DFT results

| compound | case | theory | remark | result |
|---|---|---|---|---|
| SiO₂/Si(001) (model 3) | Si atom (bonded to 1 H at 1.51 Å and 3 Si at 2.35 Å; bonded to the added H; 5.0 Å into the Si from the interface) at a Si vacancy with added 3 H (charge -1; 3.3 Å into the Si from the interface) in a stack | r2SCAN ΔSCF on HSE06 geometries | atoms' shifts narrowly missed their lab check; one small model of the interface; the frozen core made Si's shifts 12% too large in test molecules | binding-energy shift of the Si 2p photoemission line from its mean position in the defect-free Si interior -0.48 eV |
| SiO₂ on the {0001} faces of 4H-SiC | Si atom (bonded to 3 C at 1.75 to 1.80 Å; 3.6 Å from the defect's centre; 1.2 Å into the 4H-SiC from the interface at the Si face (0001) of 4H-SiC) at a C dangling bond (backed by three Si, a C adatom over a second-layer C) with N in place of the C (charge 0; 0.3 Å into the amorphous SiO2 from the interface at the Si face (0001) of 4H-SiC) in a stack | PBEsol ΔSCF on HSE06 geometries | atoms' shifts narrowly missed their lab check; one small model of the interface; atoms move off their sites; the frozen core made Si's shifts 12% too large in test molecules | Si 2p core-level shift relative to the mean binding energy inside defect-free 4H-SiC 0.32 eV; initial-state (IS) core-level shift ΔE_IS of Si 2p, with the mean binding energy inside defect-free 4H-SiC taken as zero 0.52 eV; screening contribution to the Si 2p binding-energy shift, referenced to the average peak position inside the 4H-SiC without the defect -0.20 eV |